Computed values

formula  case  functional  eΦ at an adsorbate coverage of 1.0 per nm² [eV]  q_Bader per adsorbate (average, 1.0 nm⁻²) [e]
NH adlayer on the Al-terminated NiAl(100) surface  periodic surface cell of 1.0 square nanometres  rev-vdW-DF2  3.90  -1.62